First-principles data

| Formula | Symmetry | Method | Remark | Longest Pb–X distance (X = first-shell neighbor) [Å] |
|---|---|---|---|---|
| PbO | Pnma, no. 62 | r2SCAN+rVV10 | doubtful | 2.354 |